interstitially incorporated H close to where an amorphous HfO2 film meets a single layer of WS2, at a depth of 4.3 Å in amorphous HfO2 from interface 1, bonded to 1 Hf + 1 O for q = +1 and to 2 Hf for q = -1
functional: r²SCAN+rVV10
remark: one site in one model; shallow levels aren't counted
energetically favored charge state across the whole bandgap of monolayer (ML) WS2: 1 e